compound	space group	system	theory	result
Os2Te3Se	P21	-	r²SCANh	magnetization M 0.00 μ_B/atom
CoRu2Si3	P212121	-	r2SCAN meta-GGA	magnetization M 0.17 μ_B/atom
matlockite-type dysprosium oxychloride	-	(0 0 1) surface	r²SCAN+rVV10	γ_surf 0.35 J m⁻²
Zr8O3N2	C2/m	-	HSE06 hybrid DFT	theoretical electronic band gap 0.00 eV